DFT results

DFT (r2SCAN) predicts that Ba2Sr3Ca7 (P2/m, No. 10) has a magnetic moment of 0.1 μ_B/atom.

DFT (r2SCAN) predicts that W2CrMn5B2 (P4/mbm) has a magnetic moment of 0.0 μ_B/atom.

r²SCAN+U predicts that Tl2ZnCoF6 (Fm-3m) has a magnetic moment of 0.0 μ_B/atom.

DFT (r2SCAN) gives Li2SrIrF8 (P-1) a magnetic moment of 0.0 μ_B/atom.

DFT (r2SCAN) predicts that Rb2ReF6 (P-3m1, No. 164) has a magnetic moment of 0.0 μ_B/atom.

DFT (r2SCAN) gives Sc8Ti (I4/mmm, No. 139) a magnetic moment of 0.2 μ_B/atom.

DFT (r2SCAN) predicts that Sc2V3Si4 (P41212, No. 92) has a magnetic moment of 0.0 μ_B/atom.

r²SCAN+rVV10 predicts that Cs2YPuSe4 (P2/m) has a magnetic moment of 0.6 μ_B/atom.

DFT (r2SCAN) gives MnPd3Au2 (Cmmm, No. 65) a magnetic moment of 0.8 μ_B/atom.

r²SCAN+rVV10 gives Rb2CoVS4 (Fddd, No. 70) a magnetic moment of 0.0 μ_B/atom.

DFT (r2SCAN) predicts that Ti2MnIr2ZnAl2 (P-4m2, No. 115) has a magnetic moment of 0.0 μ_B/atom.

r²SCAN+rVV10 predicts that Ba8PtO2 (C2/m, No. 12) has a magnetic moment of 0.0 μ_B/atom.

DFT (r2SCAN) gives Ca3MnNb3N8 (R-3m, No. 166) a magnetic moment of 0.0 μ_B/atom.

r²SCAN+rVV10 predicts that LiTlReBr6 (P-31c) has a magnetic moment of 0.0 μ_B/atom.

DFT (r2SCAN) predicts that LaY2Ru (Pnma, No. 62) has a magnetic moment of 0.1 μ_B/atom.

DFT (r2SCAN) predicts that HfVRhAl (F-43m, No. 216) has a magnetic moment of 0.8 μ_B/atom.